With the study of doping limits (r2SCAN+rVV10, against HSE06's band edges), we obtain for tetragonal zinc beryllium telluride ZnBe3Te4 in I-42m a VBM-referenced Fermi energy at the hole-doping limit of -0.85 eV and an n-type Fermi-level pinning position below the conduction band edge of 0.83 eV.
With r2SCAN+rVV10, we obtain for the trigonal Zn2TeS (11-20) surface in P3m1 a surface formation energy of 0.30 J m-2.